Crystal & Symmetry & Method & Result \\
\hline
tetragonal Si5P4 & I-4 & r²SCAN & shear modulus G 52.1 GPa; Young's modulus of elasticity 124 GPa \\
rhombohedral Ti8C5 & R-3m & r²SCAN & magnetization M 0.00 μB/atom \\